Computed values

half-Heusler MgNiBi [F-43m] | PBEsol + Boltzmann transport with electron-phonon scattering (remark: the same calculation in r2SCAN missed its lab check on Hall coefficients for a constant mean free path) | ordinary weak-field Hall coefficient at 295 K (negative if electron-like): 2.06 ×10⁻¹⁰ m³/C | phonon-limited Hall mobility at 295 K: 21 cm²/(V s)
gaseous Si2H5⁻, singlet, anion of: disilanyl radical | ωB97X-D3(BJ) | zero-point energy: 1.041 eV | lowest harmonic wavenumber: 170 cm-1 | highest harmonic wavenumber: 2108 cm-1
GaN:Ge (P6₃mc) with [Ge] = 6.1×10²⁰ cm⁻³ (1.39% of Ga sites), regularly spaced neutral dopants, constrained to the pristine r2SCAN cell, no SO coupling | r2SCAN (remark: not checked against measurements) | dopant scattering potential for electrons (rms matrix element times cell volume, between states 0.40 Å⁻¹ apart and 0.65 eV from the band edge): 100 eV Å³
a-InGaZnO4 containing one V_O, 168-atom model no. 5, EF = E_CBM, chemical potential from ½O2 | DD-PBE0 (remark: a learned potential made the glass; not checked against measurements; corrected for the glass's own relaxation) | lowest formation energy plus long-range migration barrier (charge +2): 4.39 eV
Si [Fd-3m], Sn on Si's site at the intrinsic stacking fault on (111), charge 0 | r2SCAN (VASP) | relaxation volume (far from the fault): 11.6 Å³
rock-salt MgO with 3 Be for Mg in 16 formula units, lowest arrangement found, stress-free | HSE06 on r2SCAN+rVV10 geometries (remark: not checked against measurements) | energy relative to 0.812 rock-salt MgO + 0.188 wurtzite BeO: 225.6 meV per formula unit
bond scission of adsorbed CH3NC(CH)O that gives CH3NC(C)O* and H* on ruthenium (10-11) | harmonic transition-state theory on rev-vdW-DF2 (remark: this method missed its lab check on barriers) | log10 of the forward rate constant in s⁻¹ (200 °C): 9.6 | log10 of the forward rate constant in s⁻¹ (300 °C): 10.3 | log10 of the forward rate constant in s⁻¹ (400 °C): 10.8 | log10 of the backward rate constant in s⁻¹ (300 °C, per site at unit coverages): 5.2
clean Cu(111), reaction Hf(NMe2)4 → C8H23HfN4* + H* (by C-H scission; Hf(NMe2)4 = tetrakis(dimethylamido)hafnium) at a full inhibitor layer of diethyl sulfide (bound by Et2S → C4H9S* + ½ H2; 2.7 per nm²), less one molecule per cell,, surface cell area 1.48 nm² | r2SCAN+rVV10 | reacting C-H distance at the transition state: 2.21 Å | reacting H-Cu distance at the transition state: 1.65 Å | reacting C-Cu distance at the transition state: 3.18 Å
gas-phase protolysis RhCp(CO)2 + HCOOH → Rh(HCOO)(CO)2 + CpH | PW6B95-D3(BJ)//ωB97X-D3(BJ) (remark: the same calculation in ωB97M-V missed its lab check on activation energies; part of the path wasn't followed, so the barrier may be higher) | activation enthalpy at 298 K (from separated reactants, singlet path): 97.7 kJ/mol
decomposition of adsorbed SiI3CH2CHCH2 to adsorbed CH2CHCH2 and adsorbed SiI3 on Ni/Si-terminated NiSi(111) | harmonic transition-state theory on RPBE//rev-vdW-DF2 | log10 of the forward rate constant in s⁻¹ (200 °C): 1.0 | log10 of the forward rate constant in s⁻¹ (300 °C): 3.4 | log10 of the forward rate constant in s⁻¹ (400 °C): 5.0 | log10 of the backward rate constant in s⁻¹ (300 °C, per site at unit coverages): -6.7 | log10 of the reaction probability per collision from the gas (300 °C): -13.5
gaseous AlEt3, name: triethylaluminium | binary-encounter-Bethe (BEB) theory on Hartree-Fock orbitals with an ωB97M-V threshold (remark: not checked against measurements) | electron-impact ionization rate coefficient (Maxwellian electrons, kT = 2 eV): 6.1e-16 m³/s | electron-impact ionization rate coefficient (Maxwellian electrons, kT = 3 eV): 4.5e-15 m³/s | electron-impact ionization rate coefficient (Maxwellian electrons, kT = 5 eV): 2.8e-14 m³/s | electron-impact ionization rate coefficient (Maxwellian electrons, kT = 10 eV): 1.5e-13 m³/s
the aqueous cleavage of the P-O bond of [P(O)(OH)2-OP(O)2(OH)]⁻ by water, 3 further explicit waters, in pure water, direct path with no adduct | B3LYP-D4/C-PCM (remark: this method missed its lab check) | Gibbs energy rise at 25 °C (between the two points that set ωB97M-V's barrier): 110.4 kJ/mol
non-crystalline HfO2 with 6.7 surface OH groups per square nanometer, reaction O-H* + HfCpCl3 → O-Hf(C5H5)Cl2* + HCl (HfCpCl3 = trichloro(cyclopentadienyl)hafnium) at a full inhibitor layer of bis(dimethylamino)dimethylsilane (bound by SiMe2(NMe2)2 + H* → SiC4H12N* + C2H7N; 1.7 per nm²), less one molecule per cell,, surface cell area 1.19 nm² | rev-vdW-DF2//r2SCAN+rVV10 (remark: not checked against measurements; one patch of a glass that a learned potential made; the separated products may be too high) | reaction energy (from the separated reactants to the separated products): -0.50 eV
polar orthorhombic (Pca21) Hf0.5Zr0.5O2 with Ge on 6.25% of the cation sites, clamped to the polar phase's (111) plane at +2% biaxial strain, in its own lowest orientation, one quasi-random Hf15Zr15Ge2O64 cell | r2SCAN (remark: not checked against measurements) | energy relative to the polar Pca21 film: 0.0 meV per formula unit
single Au atom on freestanding graphene containing a V6 pore (one missing hexagon) | rev-vdW-DF2 on r2SCAN+rVV10 geometries (remark: the same calculation in r2SCAN+rVV10 missed its lab check) | binding energy (at its deepest site, against the free atom, positive if bound): 6.13 eV | energy relative to an adatom on the pristine sheet (at its deepest site): -5.76 eV
substitutional Zr at the Al site of the Σ5 (310)[001] symmetric tilt grain boundary in CsCl-type NiAl, one solute per 0.78 nm² of boundary area | r2SCAN (remark: not checked against measurements; the host has moments that may be an artifact) | Rice-Wang change in the work of separation per solute atom (negative if embrittling) (solute at its most stable site on either fracture surface): -0.03 eV | change in the work of separation per area (solute at its most stable site on either fracture surface): -0.01 J/m² | free-surface segregation energy from a substitutional site in bulk NiAl (negative if bound) (solute at its most stable site on either fracture surface): -1.02 eV
amorphous In-Ga oxide (In:Ga = 2:1), O atom (bonded to 2 In and 1 Ga at 1.86 to 2.29 Å), defect-free, quenched sample 1 | r2SCAN (remark: such values missed their lab check; a learned potential made the glass) | quadrupole coupling C_Q of ¹⁷O: 5.81 MHz | field-gradient asymmetry η: 0.48
gas-phase ion-pair formation e⁻ + Hf(CH2tBu)Cl3 → HfCl3⁻ + CH2tBu⁺ (rearranged) + e⁻ | PBE0-D3(BJ)//ωB97X-D3(BJ) (remark: not checked against measurements) | thermochemical threshold energy at 0 K: 8.41 eV
Sb(OEt)3 adsorbed on hydroxylated α-Al2O3(0001), with 15.3 bridging OH per nm², undissociated, 0.73 molecules/nm² | r2SCAN+rVV10 (remark: not checked against measurements) | adsorption energy (negative if bound): -1.40 eV
clean W(110), reaction C3H9Si* + H2O → C3H10Si + OH* at a full inhibitor layer of chlorotrimethylsilane (bound by SiMe3Cl → SiC3H9* + Cl*; 2.0 per nm²), surface cell area 1.48 nm² | optB88-vdW//r2SCAN+rVV10 (remark: r2SCAN+rVV10 missed its lab check on layers' densities and losses; the products lie above the transition state) | transition-state energy (relative to the separated reactants): -0.12 eV
atomic Cl adsorbed on bare CoSi2(111), ending in a Si-Co-Si trilayer, at an adsorbate coverage of 0.91 per square nanometre | r2SCAN+rVV10 | net Bader charge on the adsorbate: -0.68 e | work function change on adsorption: -0.11 eV | magnitude of the adsorbate's Hirshfeld spin moment: 0.00 μB
zinc blende GaN doped with 41.7% Sc on the cation sites, zero stress, one Ga28Sc20N48 special quasirandom structure (SQS) | PBEsol (remark: not checked against measurements) | energy relative to the wurtzite phase: 88.4 meV per formula unit
an isolated pair of neutral F and Zr atoms, lowest electronic state found, positive if the Zr end is positive | scalar-relativistic r2SCAN | dipole moment (0.15 Å apart): -1.19 D | dipole moment (0.2 Å apart): 0.09 D | dipole moment (0.25 Å apart): 0.41 D | dipole moment (0.3 Å apart): 2.69 D | dipole moment (0.35 Å apart): 3.03 D | dipole moment (0.4 Å apart): 3.20 D
gaseous PS2⁻, anion of: phosphorus disulfide | ωB97M-V//ωB97X-D3(BJ) | ground-state spin multiplicity: 1